Simulation summary

rhombohedral Hf3Si3N8 [R-3m] by HSE06 hybrid DFT (remark: doubtful: two programs disagree under PBEsol) => lattice constant c 15.04 Å
monoclinic AlAgSeTe [Cc] by DFT (PBEsol) => bulk modulus 55 GPa
orthorhombic nickel germanide [Pnma], biaxial ε∥ = -2%, (001) plane by WC (remark: doubtful) => energy relative to the unstrained cell 8.016 meV/atom
tetragonal MgLuNO [P4/mmm], biaxial ε∥ = +2%, (110) plane by r²SCAN50 => calculated band gap 5.04 eV
tetragonal Mo2RuNb [P4/mmm] by HSE06 hybrid DFT => energy of formation 0.05 eV per atom
orthorhombic AlInB2SbP3 [Pmm2] by DFT (PBEsol) => density of states within about 0.4 eV of the Fermi level 0.220 states/eV per atom, highest zone-centre vibration of the computed cell 659.8 cm⁻¹, energy of mixing from InAlB2P4 and InAlB2Sb4 in the Pmm2 structure 23.69 meV/atom
trigonal Ti3NbSb2P2 [P3m1] by MS-B86bl => volume 18.1 Å³ per atom
cubic GaTa6Si [Pm-3] by DFT-LDA => energy of formation -0.20 eV per atom